Calculated properties

hydroxylated α-Al2O3(0001) slab bearing 15.3 bridge-bonded OH per nm², etch step *Al + *OH + HF(g) + HF(g) → *Al-F + HF(g) + H2O(g) (HF turning OH into H2O, with a second HF as the proton's relay), 1.37 nm² cell
functional: r2SCAN+rVV10
remark: a surface atom is also pulled from its site
length of the new Al-F bond in the product: 1.67 Å